Crystal  Symmetry  Functional  Result
Ba4Cd2Bi3As  Cm  r²SCAN  mean distance from Bi to its 2 nearest neighbours 3.080 Å; mean distance from As to its 2 nearest neighbours 2.855 Å
K2PbBiSb  Ima2  r²SCAN  mean distance from Bi to its 2 nearest neighbours 3.004 Å